Calculations on Ba2ZrF8 (Pnma) with r2SCAN with spin–orbit coupling yield a r2SCAN-calculated gap including spin-orbit effects of 6.90 eV. With r²SCAN, we obtain for La$_2$CF (R$\bar{3}$m, rhombohedral) a density of electronic states at ε$_F$ of 0.37 per eV per atom. Calculations on RhPd$_2$Pt$_2$ (R$\bar{3}$m, rhombohedral) with r²SCAN yield a Rh-site μ$_{spin}$ magnitude (incl. SOC) of 0.98 μ_B, a Pd-site μ$_{spin}$ magnitude (incl. SOC) of 0.27 μ_B, a Pt-site μ$_{spin}$ magnitude (incl. SOC) of 0.34 μ_B and a total m$_s$ (with SOC) of 2.13 μB per formula unit. Calculations on ZrTiBi$_4$ (I422, tetragonal) with r2SCAN+rVV10 yield a number of 4d electrons per zirconium atom in filled states of 3.3, an occupied Zr 4d band centre relative to E$_F$ of -2.13 eV, a number of 3d electrons per titanium atom in filled states of 2.9, an occupied Ti 3d band centre relative to E$_F$ of -1.49 eV, a number of 6s electrons per bismuth atom in filled states of 1.8 and an occupied Bi 6s band centre relative to E$_F$ of -11.19 eV. With r²SCAN, we obtain for Co$_3$Ni$_2$Ir$_6$ (P$\bar{1}$, triclinic) a Bader partial charge averaged over Co sites of 0.47 e, a Bader partial charge averaged over Ni sites of 0.20 e and a Bader partial charge averaged over Ir sites of -0.30 e. Calculations on K$_2$LiNp$_3$S$_8$ (P1, triclinic) with r2SCAN+rVV10 yield a shortest Li–S bond length of 2.58 Å, a shortest Np–S bond length of 2.60 Å and a shortest K–S bond length of 2.99 Å. Calculations on Ni$_6$GeAs (P4/mmm, tetragonal) with r²SCAN yield an imaginary part of the dielectric constant due to interband transitions at 3 eV of 9.5 and an imaginary part of the dielectric constant due to interband transitions at 5 eV of 9.8. With r²SCAN, we obtain for Y2Mg7 (Cmcm) an absorption cross section per particle volume (C$_{abs}$/V) for a small sphere immersed in water, 400 to 700 nm of 19 μm²/μm³ and an absorption cross section per particle volume (C$_{abs}$/V) for a small sphere immersed in water, 700 to 1350 nm of 3.8 μm²/μm³.